Calculated properties

| Crystal | Space group | Theory | Result | measured |
|---|---|---|---|---|
| Nb₄SnC₂N | P6̄m2 | r²SCAN | avg. Bader vol. (Nb) 12.5 Å^3; avg. Bader vol. (Sn) 23.9 Å^3; avg. Bader vol. (C) 11.2 Å^3; avg. Bader vol. (N) 12.2 Å^3 | - |
| Na₂S₅ | Pnma | r²SCAN | electron band mass 1.80 m0 | - |
| Tl3BiPu2Te6 | C2/m | r²SCAN+rVV10 | E(VB) − E(VB−1) in the spin channel of the valence-band maximum 0.03 eV | - |
| wolframite-type FeVO₄ | P2/c | GW (G0W0 from r²SCAN) | calculated Eg 2.14 eV | FeVO4 (P-1): optical gap 2.1 eV |